According to DD-RSH-CAM, Pt_Si in 4H-silicon carbide (substitutional site 2b, coordination number 4 with C ligands, mean bond length at the site 1.89 Å) has a minimum Pt–C interatomic distance in charge state -1 of 2.07 angstrom, a Pt dopant offset from the lattice site at q = -1 of 0.02 angstrom, a minimum Pt–C interatomic distance in charge state -2 of 2.08 angstrom and a Pt dopant offset from the lattice site at q = -2 of 0.03 angstrom.